Calculations on RbCeAgS3 (Cmcm) with r2SCAN+rVV10 yield a V_zz(Rb) of 2.10 ×10²¹ V/m², a (V_xx − V_yy)/V_zz at the Rb site of 0.02, a Rb quadrupolar coupling constant C_Q (absolute value) of 6.77 MHz, a position of the highest-frequency peak in the rubidium NQR spectrum of 3.39 MHz, a V_zz(Ag) of -3.72 ×10²¹ V/m² and a (V_xx − V_yy)/V_zz at the Ag site of 0.41. Calculations on SrCu2Ga2 (I4/mmm) with r2SCAN yield a V_zz(Sr) of 2.68 ×10²¹ V/m², a (V_xx − V_yy)/V_zz at the Sr site of 0.00, a Sr quadrupolar coupling constant C_Q (absolute value) of 19.8 MHz, a position of the highest-frequency peak in the strontium NQR spectrum of 3.29 MHz, a V_zz(Cu) of -1.12 ×10²¹ V/m² and a (V_xx − V_yy)/V_zz at the Cu site of 0.00.